Computed values

Q: What does HSE06 hybrid DFT give for GaB<sub>4</sub>As<sub>5</sub> in Imm2?
A: The computed energy gap is 1.08 eV.